Calculations on Ta₂LiKO₆ (C2) (-1% biaxial strain in the (010) plane) with DFT (LDA) yield a direction-averaged hole mass m_h (harmonic mean) of 1.528 mₑ.
Calculations on Ag₃Ca₃PSb₂ (P-6) (on the lattice of Ca3Ag3PAs2) with DFT-HSE06 yield a calculated min. direct gap of 0.182 eV.
With DFT-PBEsol, we obtain for scandium orthotantalate (Pnc2) a m_e* of 1.38 mₑ.
Calculations on NbMoCo6 (P-6m2) with BLYP yield a net magnetization of 0.20 μB per atom.
With DFT-PBEsol, we obtain for GeSn2SiO8 (Cmm2) a calculated min. direct gap of 1.425 eV.
With optB86b-vdW, we obtain for Al₅Mo (P6₃22) (+2% uniaxial strain along [0001]) a density of states within about 0.4 eV of the Fermi energy of 0.209 states/eV per atom, an energy relative to the unstrained structure of 4.586 meV atom⁻¹ and a uniaxial stress (+ tensile, − compressive) of 4.701 GPa.
Calculations on Sn2PbSi (P-4m2) (on the lattice of Sn2GeSi) with DFT-PBEsol yield a lowest ω_opt(Γ) (< 0 if imaginary) of -37.13 cm^-1.
With MACE-MPA-0 (machine-learned potential), we obtain for CdHgTe₂ (P-4m2) a volume of 36.9 Å³/atom.